Formula, Case, Functional, Remark, Result
Rh(MeCp)(chd) adsorbed on Rh(211), "chd: 1,3-cyclohexadiene", detailed balance with unit sticking on rev-vdW-DF2, this method missed its lab check on binding energies, log10 of the thermal desorption rate constant k_des in s⁻¹ at 200 °C -15.0; log10 of the thermal desorption rate constant k_des in s⁻¹ at 300 °C -9.1; log10 of the thermal desorption rate constant k_des in s⁻¹ at 400 °C -5.0
gaseous InH(NMe3), name: hydrido(trimethylamine)indium, ωB97M-V without VV10//ωB97X-D3(BJ), not checked against measurements, mean static electronic polarizability ⟨α⟩ 15.6 Å3